{"compound": "Nb2Ta3Mo4", "space_group": "P-3m1", "method": "PBEsol", "volume [Å³ per atom]": 16}